First-principles data

T′-phase La2CuO4, niobium replacing lanthanum, 1 of 10 replaced | r²SCAN | density of states within about 0.4 eV of the Fermi level: 0.092 states/eV per atom
cubic ordered Hf0.5Zr0.5Cr2 (F-43m, #216) | MS2 | density of states within about 0.4 eV of the Fermi level: 0.811 states/eV per atom
Ca4Au3Sb (I4/mmm) | HSEsol | density of states within about 0.4 eV of the Fermi level: 0.381 states/eV per atom
Sn3Si4 (C2/m), neutral Sn vacancy (site 3 of 3), 42-atom cell | r²SCAN | density of states within about 0.4 eV of the Fermi level: 0.141 states/eV per atom
orthorhombic MgCuSb (Cmc2_1, #36), selenium replacing antimony, 1 of 8 replaced | r²SCAN | density of states within about 0.4 eV of the Fermi level: 0.163 states/eV per atom
tetragonal Sr2Au4Al3Ge (P-4m2, #115), silicon replacing germanium, 1 of 4 replaced | HSE | density of states within about 0.4 eV of the Fermi level: 0.346 states/eV per atom
trigonal Ni2Cu4Al9 (P-3m1, #164), neutral aluminum on the copper site (next to 8 Al and 3 Cu), simulation box of 45 atoms | DFT-LDA | density of states within about 0.4 eV of the Fermi level: 0.278 states/eV per atom
NbGe2 (P3212), Au substituting for Ge, 1 in 18 | HSE12 | density of states within about 0.4 eV of the Fermi level: 0.235 states/eV per atom
orthorhombic ordered NbAs0.125P0.875 (Amm2, #38), neutral vacant niobium site (site 4 of 6), simulation box of 32 atoms | HSEsol | density of states within about 0.4 eV of the Fermi level: 0.319 states/eV per atom
orthorhombic TiCoGe (Pnma, #62) | r²SCAN | density of states within about 0.4 eV of the Fermi level: 0.710 states/eV per atom
trigonal MnMo5Ru2C4N4 (P3m1, #156), two dopants in close proximity | r2SCAN+SOC | density of states within about 0.4 eV of the Fermi level: 0.528 states/eV per atom
trigonal NaCu4Se3S (P3m1, #156) | r²SCAN | density of states within about 0.4 eV of the Fermi level: 0.282 states/eV per atom